DFT results

formula	symmetry	theory	plasma energy ħω_p [eV]	RMS Fermi velocity [×10⁵ m/s]	ρ_0 × λ [×10⁻¹⁶ Ω m²]	lowest plasma frequency ω_p [eV]	maximum plasma energy ħω_p [eV]	best-axis ρλ [×10⁻¹⁶ Ω m²]
In₆SnBi	P4/mmm, tetragonal	DFT-r2SCAN	7.84	11.8	10.1	7.71	8.10	10.0
nickel monoboride	P2₁2₁2₁, orthorhombic	DFT-r2SCAN	3.41	2.94	13.1	2.99	3.70	10.4
Ca3Pt8Au	R3m	DFT-r2SCAN	4.17	4.34	14.1	4.02	4.24	14.0
PuRuAsH₂	Cmcm, orthorhombic	DFT-r2SCAN	2.54	2.39	26.3	1.33	3.03	18.8
thorium digermanide	Cmmm, orthorhombic	DFT-r2SCAN	3.35	5.69	28.4	1.91	4.05	20.6
Ag₅In₂Sn₂	P-1, triclinic	DFT-r2SCAN	5.60	9.42	15.7	4.68	6.57	11.9
Hf₄SiTe₅	C2/m, monoclinic	r2SCAN+rVV10	2.78	4.40	30.6	1.67	3.70	19.1
Zr₆CuBi₂	P-62m, hexagonal	DFT-r2SCAN	2.75	2.92	19.5	1.69	4.11	8.83